Calculated properties

Within DFT (r2SCAN), Hf4ZnGeC2 (P-6m2, #187) is found to have a calculated band gap including spin-orbit coupling of 0.00 eV.
Within DFT (r2SCAN), CaIrIn4 (Cmcm, #63) is found to have a calculated band gap including spin-orbit coupling of 0.00 eV.
m = 8 monophosphate tungsten bronze W4O10(PO4) was studied in r²SCAN+U, where its calculated band gap including spin-orbit coupling equals 0.00 eV.
ScTiRuIr (F-43m, #216) was studied in DFT (r2SCAN), where its calculated band gap including spin-orbit coupling equals 0.00 eV.
WMoTeSeS2 (P3m1, #156) was studied in hybrid DFT (HSE06), where its calculated band gap including spin-orbit coupling equals 0.00 eV.
Within r²SCAN+rVV10, LaIrCl (P-3m1, #164) is found to have a calculated band gap including spin-orbit coupling of 0.00 eV.
Within DFT (r2SCAN), Pd4Pt3Cu2 (C2/m, #12) is found to have a calculated band gap including spin-orbit coupling of 0.00 eV.
Ba6RhAu2S (R3, #146) was studied in DFT (r2SCAN), where its calculated band gap including spin-orbit coupling equals 0.00 eV.
Within DFT (r2SCAN), Ti6NiPt5 (C2/m) is found to have a calculated band gap including spin-orbit coupling of 0.00 eV.
Sn2SbAs (R3m, #160) was studied in r²SCAN+rVV10, where its calculated band gap including spin-orbit coupling equals 0.00 eV.
Within DFT (r2SCAN), Y3Rh2Sn4 (C2/m, #12) is found to have a calculated band gap including spin-orbit coupling of 0.00 eV.
Within DFT (r2SCAN), Nb6GeSb (Pm-3, #200) is found to have a calculated band gap including spin-orbit coupling of 0.00 eV.
Within DFT (r2SCAN), Ca8Ir2Zn (Cm, #8) is found to have a calculated band gap including spin-orbit coupling of 0.00 eV.
Within DFT (r2SCAN), Ca2Au2Hg3 (Cmmm, #65) is found to have a calculated band gap including spin-orbit coupling of 0.00 eV.
Within r²SCAN+rVV10, AuSb5 (C2/m, #12) is found to have a calculated band gap including spin-orbit coupling of 0.00 eV.
Ca2TiPt4Ga3 (P-4m2, #115) was studied in DFT (r2SCAN), where its calculated band gap including spin-orbit coupling equals 0.00 eV.
AuVI6 (C2/m, #12) was studied in r²SCAN+U+rVV10, where its calculated band gap including spin-orbit coupling equals 0.00 eV.
Within DFT (r2SCAN), WTcIr2 (Cmcm) is found to have a calculated band gap including spin-orbit coupling of 0.00 eV.
Li2AuBi (F-43m) was studied in hybrid DFT (HSE06), where its calculated band gap including spin-orbit coupling equals 0.00 eV.
Within DFT (r2SCAN), LaZrTaIr2 (I-4m2, #119) is found to have a calculated band gap including spin-orbit coupling of 0.00 eV.
ZrAu6Zn5 (Cmmm, #65) was studied in DFT (r2SCAN), where its calculated band gap including spin-orbit coupling equals 0.00 eV.
Within DFT (r2SCAN), La2NiIr2 (Immm, #71) is found to have a calculated band gap including spin-orbit coupling of 0.00 eV.
Sc6GeTe3S2 (C2/m) was studied in DFT (r2SCAN), where its calculated band gap including spin-orbit coupling equals 0.00 eV.
Within DFT (r2SCAN), Sr6MgAu (Amm2, #38) is found to have a calculated band gap including spin-orbit coupling of 0.00 eV.
Sr2Pt4GaGe3 (P-4m2, #115) was studied in DFT (r2SCAN), where its calculated band gap including spin-orbit coupling equals 0.00 eV.
Within r²SCAN+rVV10, Tl4Ac3ScS8 (R-3m, #166) is found to have a calculated band gap including spin-orbit coupling of 1.45 eV.
Within DFT (r2SCAN), Ni3Au4 (I4/mmm) is found to have a calculated band gap including spin-orbit coupling of 0.00 eV.
Within DFT (r2SCAN), Mg4IrIn3 (P4/mmm, #123) is found to have a calculated band gap including spin-orbit coupling of 0.00 eV.
Within DFT (r2SCAN), CoIr2Se6 (Pnnm) is found to have a calculated band gap including spin-orbit coupling of 0.00 eV.
Within hybrid DFT (HSE06), Ca2AuBi (Fm-3m, #225) is found to have a calculated band gap including spin-orbit coupling of 0.19 eV.
Within DFT (r2SCAN), Zr5Au3 (P63/mcm, #193) is found to have a calculated band gap including spin-orbit coupling of 0.00 eV.
Within DFT (r2SCAN), Au2InSn (Pmmn, #59) is found to have a calculated band gap including spin-orbit coupling of 0.00 eV.